Calculated properties

## Ca3In (P63/mmc, No. 194)
r2SCAN results
magnetisation: 0.072 T
spin polarisation at Fermi level: -23 %

## Ni2Ti3V(PO4)6 (P1, No. 1)
r2SCAN+U results
magnetisation: 0.081 T

## Sc7Sn3N2 (Cmmm, No. 65)
r2SCAN results
magnetisation: 0.042 T
spin polarisation at Fermi level: 15 %

## Na2Fe(PO4)F (Pbcn, No. 60)
r2SCAN+U results
magnetisation: 0.44 T

## Gd2MgRhO6 (P21/c, No. 14)
r2SCAN results
magnetisation: 1.31 T
spin polarisation at Fermi level: 100 %

## VCoNi6 (Amm2)
r2SCAN results
magnetisation: 0.43 T
spin polarisation at Fermi level: -72 %

## RbCuCo2Br8 (P-3, No. 147)
r2SCAN+U+rVV10 results
magnetisation: 0.14 T
spin polarisation at Fermi level: 83 %

## CsKEu2I6 (Amm2, No. 38)
r2SCAN+rVV10 results
magnetisation: 0.34 T

## RbMgTiBr6 (C2/c, No. 15)
r2SCAN+U+rVV10 results
magnetisation: 0.039 T

## Ag2BiF6 (C2/m)
r2SCAN results
magnetisation: 0.078 T

## CaCo5Si3 (Cmcm, No. 63)
r2SCAN results
magnetisation: 0.47 T
spin polarisation at Fermi level: 11 %

## Ti3Co4Al (P4/mmm)
r2SCAN results
magnetisation: 0.34 T
spin polarisation at Fermi level: 86 %

## Na3NpGe2Te6 (C2/m, No. 12)
r2SCAN+rVV10 results
magnetisation: 0.088 T
spin polarisation at Fermi level: -26 %

## Fe4CoPt3 (I4/mmm, No. 139)
r2SCAN results
magnetisation: 1.68 T
spin polarisation at Fermi level: -71 %

## Ca6InSi2 (Immm, No. 71)
r2SCAN results
magnetisation: 0.066 T
spin polarisation at Fermi level: 76 %

## MnGa2AlSe6 (C2/c)
r2SCAN results
magnetisation: 0.21 T
spin polarisation at Fermi level: 100 %

## Ni2IrCu (Cmmm, No. 65)
r2SCAN results
magnetisation: 0.32 T
spin polarisation at Fermi level: -43 %

## Ba2Zn5In3 (P-4m2)
r2SCAN results
magnetisation: 0.028 T
spin polarisation at Fermi level: 2 %

## YbMnCoGe2 (I-4m2)
r2SCAN results
magnetisation: 0.32 T
spin polarisation at Fermi level: 45 %

## Fe5Pt3 (Cmmm, No. 65)
r2SCAN results
magnetisation: 1.77 T
spin polarisation at Fermi level: -54 %

## Ba4GdPt3O12 (C2/m, No. 12)
r2SCAN results
magnetisation: 0.23 T
spin polarisation at Fermi level: 79 %

## SrFeCr2O8 (C2/m, No. 12)
r2SCAN+U results
magnetisation: 0.27 T

## C28H18Br4CuF2N2O2 (C2, No. 5)
r2SCAN+rVV10 results
magnetisation: 0.018 T

## ZnMn3O7 (R-3)
r2SCAN+U results
magnetisation: 0.89 T